crystal & symmetry & system & method & remark & result \\
\hline
Pd3BrCl5 & P-1 & gap: HSE06, wavelength: 2000, thickness: 500 & r2SCAN+rVV10 with independent particles and HSE06's gap, where absorption reaches 1 per μm & by direct transitions alone, 0.54 eV above the indirect gap & photon energy at which absorption reaches 1 per μm 2.62 eV \\
Ag1 Cl6 Cr1 Cs2 & Fm$\bar{3}$m, No. 225 & - & r2SCAN+rVV10 & - & density 4.07 g/cm³; energy above competing phases -14 meV/atom; cohesive energy 3.43 eV/atom \\
yttrium oxybromide & P4/nmm, No. 129 & - & r2SCAN meta-GGA & - & energy of formation -3.23 eV/atom \\
Be1 F6 Ni2 & P4$_{2}$/mnm, No. 136 & - & r2SCAN meta-GGA & - & theoretical least direct gap 3.27 eV \\
Pb2FeMoO6 & Fm-3m & - & r2SCAN+rVV10 & - & volume 12.4 Å³/atom \\
Co1 O6 Sb1 Sr2 & P$\bar{1}$, No. 2 & - & r2SCAN meta-GGA & - & theoretical least direct gap 0.93 eV \\
RbTiF4 & Pmma & - & r2SCAN+rVV10 & - & volume 15.8 Å³/atom \\
Al1 Ga1 Os1 & Fdd2, No. 43 & - & DFT (PBE) & - & net moment 0.00 μB/atom \\
CaV2O6 & C2/m & - & r2SCAN meta-GGA & - & shear modulus 29 GPa; Young's modulus 68 GPa \\
Cu1 O1 Rb1 & Cmcm, No. 63 & - & DFT (PBE) & - & density 3.69 g/cm³; energy above competing phases -58 meV/atom; cohesive energy 3.43 eV/atom \\
C4 Fe1 Sc3 & Immm, No. 71 & - & r2SCAN meta-GGA & - & energy of formation -0.50 eV/atom \\
NiZn3 & Fm-3m & - & r2SCAN meta-GGA & - & net moment 0.00 μB/atom \\
Al1 Li1 S4 Si1 & I$\bar{4}$, No. 82 & - & HSE06 hybrid DFT & - & volume 20.8 Å³/atom \\
ordered In$_{0.25}$Ga$_{0.75}$N & Pmn2$_{1}$, No. 31 & - & HSE06 hybrid DFT & - & energy of formation -0.38 eV/atom \\
Cs1 Cu4 Sb2 & Cmmm, No. 65 & - & r2SCAN+rVV10 & - & net moment 0.00 μB/atom \\
TmNi2Sn & Fm-3m & - & r2SCAN meta-GGA & 4f moments left out & net moment 0.00 μB/atom \\